r2SCAN+U predicts that a neutral V(O) center in Mg₄Mo₃O₁₂ (Pnma) (Wyckoff position 8d at (0.02, 0.62, 0.28), in the O-rich limit) has a ΔEf of 4.45 eV. DFT (r2SCAN) predicts that a neutral V(Pd) center in PdSe (P4₂/m) (lattice site 2e, (x, y, z) = (0, 0, 0.25), at the Pd-rich chemical potential) has a ΔEf of 1.96 eV. DFT (r2SCAN) predicts that a neutral Ge vacancy in YNiAl4Ge2 (R-3m) (Ge-rich) has a ΔEf of 2.32 eV. DFT (r2SCAN) gives a neutral V(As) center in lammerite (Cu₃(AsO₄)₂) (As-rich limit) a ΔEf of 7.62 eV. DFT (r2SCAN) gives a neutral V(Ge) center in BeZnGe₂As₄ (I4̄) (2d position, fractional coordinates 0, 0.5, 0.75, Ge-rich chemical potential) (remark: ends as As on Ge's site beside a vacancy of As) a ΔEf of 2.03 eV. DFT (r2SCAN) predicts that a neutral Zr vacancy in Hf7ZrO16 (P1) (Zr-rich) has a ΔEf of 15.80 eV. Experimentally, Si (Fd-3m) has a vacancy formation energy of 4 eV (single crystal, approximate value, deduced from VH4 complex concentration, quenching of hydrogen-doped samples). DFT (r2SCAN) gives a neutral V(Si) center in open-framework Si (Si24) (Cmcm) (8f (0, 0.03, 0.09), under silicon-rich growth conditions) a ΔEf of 3.56 eV. DFT (r2SCAN) gives a neutral V(Ba) center in BaCrS₂ (P4/nmm) (Ba-rich limit) a ΔEf of 4.23 eV. DFT (r2SCAN) predicts that a neutral V(Fe) center in Nb₄Fe₂N (Fd3̄m) (Fe-rich limit) has a ΔEf of 1.47 eV. DFT (r2SCAN) predicts that a neutral V(As) center in Hf₆C₄As (Cmcm) (As-rich limit) has a ΔEf of 3.56 eV. DFT (r2SCAN) gives a neutral O vacancy in BaZrSi3O9 (P-6c2) (site 6k at 0.42 0.28 0.25, O-rich) a ΔEf of 5.88 eV. DFT (r2SCAN) gives a neutral V(W) center in WO₃ (P4̄2₁m) (W-rich limit) a ΔEf of 13.82 eV. r2SCAN+rVV10 gives a neutral Zr vacancy in ZrTe3 (P21/m) (Zr-rich) a ΔEf of 4.95 eV. DFT (r2SCAN) gives a neutral V(Fe) center in alpha″-Fe₈N (8h site at (0.24, 0.24, 0), Fe-rich conditions) a ΔEf of 2.00 eV. DFT (r2SCAN) gives a neutral V(Al) center in Ti₆PdAl₃ (P2₁/m) (lattice site 2e, (x, y, z) = (0.6, 0.25, 0.74), at the Al-rich chemical potential) a ΔEf of 2.66 eV. DFT (r2SCAN) gives a neutral V(Sb) center in tetragonal Mn₂Sb (Sb-rich limit) (remark: ends as Mn on Sb's site beside a vacancy of Mn) a ΔEf of 2.34 eV. DFT (r2SCAN) predicts that a neutral V(Ag) center in stannite Ag₂ZnSnS₄ (Ag-rich limit) has a ΔEf of 0.84 eV. DFT (r2SCAN) gives a neutral V(P) center in AlGeP (P3m1) (Wyckoff 1c, x = 2/3, y = 1/3, z = 0.41, P-rich growth) a ΔEf of 4.07 eV. DFT (r2SCAN) predicts that a neutral V(Ga) center in Mn₂Ga₅ (P4/mbm) (2c site (0, 0.5, 0.5), under Ga-rich conditions) has a ΔEf of 0.91 eV. DFT (r2SCAN) predicts that a neutral O vacancy in Rb2CdO2 (Pbcn) (O-rich) has a ΔEf of 3.45 eV. DFT (r2SCAN) gives a neutral V(Ba) center in BaAl(BO₃)F₂ (P6̄2c) (Ba-rich limit) a ΔEf of 12.70 eV. DFT (r2SCAN) gives a neutral V(Ta) center in Li₂TaNbO₆ (R3) (Ta-rich limit) a ΔEf of 14.60 eV. DFT (r2SCAN) gives a neutral Sc vacancy in Y3ScO6 (R-3) (site 3a at 0 0 0, Sc-rich) a ΔEf of 14.25 eV. DFT (r2SCAN) predicts that a neutral V(Zn) center in MgZn₃Se₄ (I4̄2m) (2b site (0, 0, 0.5), under Zn-rich conditions) has a ΔEf of 4.02 eV.